First-principles data

## antimony telluride [P-3m1, #164]
optB88-vdW results
computed minimum direct band gap: 0.231 eV

## θ-alumina [C2/m, #12], [010] axis strained uniaxially by -1.5%
WC results
computed minimum direct band gap: 5.023 eV
measured: unstrained Al2O3 (hR10, R-3c): band gap = 8.7 eV (ceramic, >99% purity)